{"formula": "orthorhombic Fe1 Ni1 Si2", "sg": "Pmn21, #31", "xc": "MACE-MPA-0 (machine-learned potential)", "enthalpy of formation [eV/atom]": -0.5}
{"formula": "wurtzite AlN", "case": "(10-10) slab, 5.4-Å-thick slab", "xc": "DFT (PBE)", "electron affinity (EA) [eV]": 3.1, "observed": "AlN (wurtzite, P63mc): electron affinity 1.9 eV (298 K)"}
{"formula": "Ti2TaRu3", "sg": "Cmmm", "xc": "DFT (PBEsol)", "average volume per atom [Å^3/atom]": 15}
{"formula": "orthorhombic Ag1 Cs4 Na1 S8 Ta2", "sg": "F222, #22", "xc": "DFT (PBEsol)", "CBM effective mass [m0]": 1.98}
{"formula": "tetragonal Au4 K1 Sn2", "sg": "I4/mcm, #140", "case": "neutral potassium self-interstitial, cell size N_atoms = 28", "xc": "PW91", "density of states within about 0.4 eV of the Fermi energy [states/eV per atom]": 0.318}
{"formula": "trigonal Pt1 S1 Se1", "sg": "P3m1, #156", "case": "free-standing 2D crystal, thickness of 3 layers", "xc": "DFT (PBEsol)", "remark": "doubtful", "ionization energy [eV]": 4.5}
{"formula": "CuGaSTe", "sg": "R3m", "xc": "DFT (PBEsol)", "average volume per atom [Å^3/atom]": 22}
{"formula": "Y2Sc2InN5", "sg": "C2/m", "case": "(100) surface, 14.4 Å film", "xc": "PET-OMat-S (machine-learned potential)", "E_surf [J/m^2]": 2.4}
{"formula": "monoclinic Hf1 S4 Zr1", "sg": "C2/m, #12", "case": "free-standing 2D crystal, 1 ML", "xc": "optB88-vdW", "ionization energy [eV]": 6.8}
{"formula": "orthorhombic Hg2 Se1 Te4 Zn3", "sg": "Imm2, #44", "xc": "DFT-LDA", "average volume per atom [Å^3/atom]": 28}
{"formula": "trigonal S3 Se1 Zn4", "sg": "P3m1, #156", "case": "(11-20) slab, 5.7-Å-thick slab", "xc": "DFT (PBEsol)", "ionization energy [eV]": 6.1}
{"formula": "trigonal Mo1 S2 Se2 W1", "sg": "P3m1, #156", "case": "bromine dopant on a sulfur site (site 2 of 4), on 1 of 12 sublattice sites", "xc": "rVV10", "remark": "doubtful", "total spin magnetic moment of the cell [μ_B]": 0.375, "highest spin magnetic moment among all atomic sites [μ_B]": 0.069}
{"formula": "monoclinic Bi1 Ge2 Sb3 Te8", "sg": "Pm, #6", "xc": "SevenNet-l3i5 (machine-learned potential)", "remark": "doubtful: it includes the strain energy of another functional's geometry", "enthalpy of formation [eV/atom]": -0.1}
{"formula": "trigonal Al3 Co1 Ni2", "sg": "P-3m1, #164", "case": "(10-10) slab, 17.5-Å-thick slab", "xc": "DFT (PBEsol)", "average distance from each atom to its closest neighbor [Å]": 2.420, "separation of the film's two opposite outermost atomic planes [Å]": 16.22, "separation of the closest pair of atoms [Å]": 2.305}
{"formula": "hexagonal N2 S2 Si1 V2", "sg": "P-6m2, #187", "case": "oxygen dopant on a nitrogen site (3-fold site), ε_biaxial = -2.4%, strain plane (0001) in the ordered-cell basis, doping level 1/8", "xc": "DFT (PBE)", "substitutional energy [eV]": 0.4}
{"formula": "zinc-blende GaP", "sg": "F-43m", "case": "neutral Ga vacancy, 32-atom cell", "xc": "DFT (PBEsol)", "remark": "doubtful: the moment doesn't fit the electron count, so bands are partly filled on this k-mesh", "total spin magnetic moment of the cell [μ_B]": 1.889, "highest spin magnetic moment among all atomic sites [μ_B]": 0.163}
{"formula": "C16 Al2Cu", "case": "(101) slab, 7.6-Å-thick slab", "xc": "DFT (PBE)", "density of states within about 0.2 eV of the Fermi energy [states/eV per atom]": 0.374}
{"formula": "InGaAl2O6", "sg": "R3", "case": "neutral Ga-on-In antisite, 40-atom cell, from the pure elements", "xc": "PET-OMat-S (machine-learned potential)", "E_f [eV]": -0.7}
{"formula": "trigonal Ag1 Co2 Ni1", "sg": "P3m1, #156", "xc": "PET-OMat-S (machine-learned potential)", "K_0 [GPa]": 155}
{"formula": "orthorhombic Mg1 S5 Zn4", "sg": "Imm2, #44", "xc": "DFT-LDA", "remark": "doubtful: it includes the strain energy of another functional's geometry", "enthalpy of formation [eV/atom]": -1.0}
{"formula": "tetragonal Ba1 Hf1 O6 Sr1 Zr1", "sg": "I-4, #82", "xc": "revTPSS", "calculated electronic band gap [eV]": 3.7}
{"formula": "MgZn2CdO4", "sg": "Pm", "xc": "DFT (PBEsol)", "hole effective mass m_h* harmonically averaged over directions [m0]": 0.525, "polycrystalline shear modulus in the Voigt-Reuss-Hill approximation [GPa]": 32.93, "Hill Young's modulus E_H [GPa]": 90.89, "highest Gamma-point phonon wavenumber of the calculated cell [1/cm]": 556.0, "alloy formation enthalpy from the Pm parent compounds MgZn3O4 and MgCd3O4 [meV per atom]": 18.32, "Poisson's ratio (Hill)": 0.380}
{"formula": "trigonal C1 Nb2", "sg": "P-3m1, #164", "case": "(10-10) slab, 10.8-Å-thick slab", "xc": "DFT (PBEsol)", "remark": "doubtful: it includes the strain energy of another functional's geometry", "E_surf [J/m^2]": 3.3}
{"formula": "tetragonal Ge4 Pt1", "sg": "P4/nbm, #125", "case": "(001) slab, 9.7-Å-thick slab", "xc": "DFT (PBEsol)", "density of states within about 0.2 eV of the Fermi energy [states/eV per atom]": 0.355}
{"formula": "orthorhombic Cu1 Se2", "sg": "Pnnm, #58", "xc": "r2SCAN meta-GGA", "density of states within about 0.2 eV of the Fermi energy [states/eV per atom]": 0.463}
{"formula": "zinc-blende GaSb", "sg": "F-43m, #216", "case": "(110) slab, 4.4-Å-thick slab", "xc": "DFT (PBE)", "average distance from each atom to its closest neighbor [Å]": 2.643, "separation of the film's two opposite outermost atomic planes [Å]": 2.774, "separation of the closest pair of atoms [Å]": 2.643}
{"formula": "orthorhombic Au1 Pt1 Sn8", "sg": "C222, #21", "case": "(100) slab, 6.4-Å-thick slab", "xc": "r2SCAN meta-GGA", "remark": "doubtful: the cells may differ in a second way, such as a distortion that only some of them made, so their differences needn't come from the stated change", "vacuum work function [eV]": 4.1}
{"formula": "4H-SnSe2", "sg": "P63mc", "case": "sheet, 5 layers", "xc": "r2SCAN+D3(BJ)", "remark": "doubtful", "electron affinity (EA) [eV]": 5.5, "observed": "SnSe2 (P-3m1): electron affinity 5.18 eV (n-type)"}
{"formula": "tetragonal Gd1 Na1 O2", "sg": "I41/amd, #141", "case": "neutral oxygen vacancy, cell size N_atoms = 32", "xc": "DFT (PBE)", "average outward displacement of the defect's nearest neighbors [Å]": 0.035, "max. displacement of host atoms [Å]": 0.135}
{"formula": "Ba2MoWO8", "sg": "I-4", "xc": "WC", "remark": "doubtful: it includes the strain energy of another functional's geometry", "enthalpy of formation [eV/atom]": -2.6}
{"formula": "B1 HfN", "case": "(001) slab, 4.5-Å-thick slab", "xc": "SevenNet-l3i5 (machine-learned potential)", "E_surf [J/m^2]": 1.4}
{"formula": "orthorhombic Cd1 Mg1 O8 S2", "sg": "Amm2, #38", "case": "nitrogen dopant on an oxygen site (site 2 of 4), with 12.5% nitrogen", "xc": "HSE06@PBE", "calculated HOMO-LUMO gap [eV]": 2.317, "total spin magnetic moment of the cell [μ_B]": 1, "highest spin magnetic moment among all atomic sites [μ_B]": 0.280}